Calculated properties

r2SCAN predicts that tungsten mononitride (Pnma, No. 62) has an unscreened Drude plasma energy of 6.09 eV, an unscreened plasma energy (minimum over polarisation directions) of 4.10 eV, a lowest bulk plasmon energy of 16.15 eV, a negative of the ratio of the real to the imaginary part of the permittivity at 633 nm of 0.00, a solar absorptance αs (opaque) of 41 % and a visible light transmittance of a 10 nm film of 21 %.
r2SCAN gives Ir1 Mg2 Y1 (Cmcm, No. 63) an unscreened Drude plasma energy of 3.94 eV, an unscreened plasma energy (minimum over polarisation directions) of 3.27 eV, a lowest bulk plasmon energy of 13.15 eV, a negative of the ratio of the real to the imaginary part of the permittivity at 633 nm of 0.07, a solar absorptance αs (opaque) of 42 % and a visible light transmittance of a 10 nm film of 31 %.
r2SCAN gives Hg1 In1 Sr3 (Cmcm, No. 63) an unscreened Drude plasma energy of 2.77 eV, an unscreened plasma energy (minimum over polarisation directions) of 2.70 eV, a lowest bulk plasmon energy of 9.12 eV, a negative of the ratio of the real to the imaginary part of the permittivity at 633 nm of 0.98, a solar absorptance αs (opaque) of 35 % and a visible light transmittance of a 10 nm film of 47 %.
r2SCAN predicts that Ca3Ag3P (Cmcm) has an unscreened Drude plasma energy of 2.91 eV, an unscreened plasma energy (minimum over polarisation directions) of 1.07 eV, a lowest bulk plasmon energy of 8.82 eV, a negative of the ratio of the real to the imaginary part of the permittivity at 633 nm of 0.03, a solar absorptance αs (opaque) of 45 % and a visible light transmittance of a 10 nm film of 37 %.
r2SCAN gives Mg1 N1 Zr2 (R3m, No. 160) an unscreened Drude plasma energy of 3.65 eV, an unscreened plasma energy (minimum over polarisation directions) of 3.07 eV, a lowest bulk plasmon energy of 14.19 eV, a solar absorptance αs (opaque) of 48 %, a visible light transmittance of a 10 nm film of 30 % and a bandwidth of hyperbolic dispersion of 0.00 eV.
r2SCAN predicts that Ag2 Ca1 Pd1 (Cmcm, No. 63) has an unscreened Drude plasma energy of 4.73 eV, an unscreened plasma energy (minimum over polarisation directions) of 4.24 eV, a lowest bulk plasmon energy of 7.53 eV, a negative of the ratio of the real to the imaginary part of the permittivity at 633 nm of 0.73, a solar absorptance αs (opaque) of 36 % and a visible light transmittance of a 10 nm film of 44 %.
r2SCAN predicts that Mg2Pd5Au2 (C2/m) has an unscreened Drude plasma energy of 4.81 eV, an unscreened plasma energy (minimum over polarisation directions) of 4.48 eV, a negative of the ratio of the real to the imaginary part of the permittivity at 633 nm of 0.44, a solar absorptance αs (opaque) of 35 %, a visible light transmittance of a 10 nm film of 27 % and a bandwidth of hyperbolic dispersion of 0.00 eV.
r2SCAN gives Cu1 Nd1 Sb2 (P4/nmm, No. 129) an unscreened Drude plasma energy of 4.86 eV, an unscreened plasma energy (minimum over polarisation directions) of 1.79 eV, a lowest bulk plasmon energy of 14.85 eV, a solar absorptance αs (opaque) of 46 %, a visible light transmittance of a 10 nm film of 28 % and a bandwidth of hyperbolic dispersion of 0.30 eV.
r2SCAN predicts that Al5 Hf2 Pd2 Ti1 (P4/mbm, No. 127) has an unscreened Drude plasma energy of 2.80 eV, a lowest bulk plasmon energy of 16.80 eV, a negative of the ratio of the real to the imaginary part of the permittivity at 633 nm of 0.05, a solar absorptance αs (opaque) of 42 %, a visible light transmittance of a 10 nm film of 23 % and a bandwidth of hyperbolic dispersion of 0.00 eV.
r2SCAN predicts that Al3 Pd12 Sb1 (P4/mmm, No. 123) has an unscreened Drude plasma energy of 3.58 eV, an unscreened plasma energy (minimum over polarisation directions) of 3.13 eV, a negative of the ratio of the real to the imaginary part of the permittivity at 633 nm of 0.14, a solar absorptance αs (opaque) of 37 %, a visible light transmittance of a 10 nm film of 16 % and a bandwidth of hyperbolic dispersion of 0.00 eV.
r2SCAN gives Bi1 Nb1 Pd1 (I4/mmm, No. 139) an unscreened Drude plasma energy of 5.23 eV, an unscreened plasma energy (minimum over polarisation directions) of 2.59 eV, a lowest bulk plasmon energy of 13.55 eV, a negative of the ratio of the real to the imaginary part of the permittivity at 633 nm of 0.13, a solar absorptance αs (opaque) of 39 % and a visible light transmittance of a 10 nm film of 28 %.
r2SCAN gives Cu1 La2 Pd4 Zn3 (P-4m2, No. 115) an unscreened Drude plasma energy of 4.18 eV, an unscreened plasma energy (minimum over polarisation directions) of 3.88 eV, a lowest bulk plasmon energy of 10.88 eV, a negative of the ratio of the real to the imaginary part of the permittivity at 633 nm of 0.37, a solar absorptance αs (opaque) of 37 % and a visible light transmittance of a 10 nm film of 31 %.
r2SCAN gives Au1 Pd2 Pt1 (R3m, No. 160) an unscreened Drude plasma energy of 5.59 eV, an unscreened plasma energy (minimum over polarisation directions) of 3.91 eV, a lowest bulk plasmon energy of 23.29 eV, a negative of the ratio of the real to the imaginary part of the permittivity at 633 nm of 0.61, a solar absorptance αs (opaque) of 28 % and a visible light transmittance of a 10 nm film of 21 %.
r2SCAN predicts that Cu1 Ru4 Sc5 (P4/mmm, No. 123) has an unscreened Drude plasma energy of 5.59 eV, an unscreened plasma energy (minimum over polarisation directions) of 5.41 eV, a lowest bulk plasmon energy of 11.35 eV, a solar absorptance αs (opaque) of 42 %, a visible light transmittance of a 10 nm film of 30 % and a bandwidth of hyperbolic dispersion of 0.00 eV.
r2SCAN predicts that Au1 Pt2 (I4/mmm, No. 139) has an unscreened Drude plasma energy of 6.38 eV, an unscreened plasma energy (minimum over polarisation directions) of 5.76 eV, a negative of the ratio of the real to the imaginary part of the permittivity at 633 nm of 0.86, a solar absorptance αs (opaque) of 26 %, a visible light transmittance of a 10 nm film of 22 % and a bandwidth of hyperbolic dispersion of 0.00 eV.
r2SCAN predicts that Ca2LaRh (Pnma) has an unscreened Drude plasma energy of 1.72 eV, an unscreened plasma energy (minimum over polarisation directions) of 1.63 eV, a lowest bulk plasmon energy of 11.01 eV, a negative of the ratio of the real to the imaginary part of the permittivity at 633 nm of 0.29, a solar absorptance αs (opaque) of 44 % and a visible light transmittance of a 10 nm film of 35 %.